Computed values

Within r2SCAN meta-GGA, the (321) facet of tetragonal La₂SrSe₄ (space group I4̄2d) is found to have a surface energy of 0.64 J/m^2. The (001) facet of orthorhombic CoNi₃Te₈ (space group Pmma) (NM calculation) was studied in r2SCAN meta-GGA, where its surface energy equals 0.38 J/m^2.